{"compound": "Mn2As", "space_group": "F-43m", "system": "(110) surface, 3.9 Å film", "method": "HSE06", "calculated band gap [eV]": 0.00}
{"compound": "BiSc₃Te₂", "system": "(001) slab, roughly 12 angstroms thick, using the ordered phase's crystallographic axes", "method": "r2SCAN", "calculated band gap [eV]": 0.00}
{"compound": "CoGaRuTa(110) surface", "space_group": "F4̄3m", "system": "film 6.4 angstroms in thickness", "method": "HSE06", "calculated band gap [eV]": 0.00}
{"compound": "C₃LuN₆Sc", "space_group": "R3", "method": "HSE06", "calculated band gap [eV]": 4.57}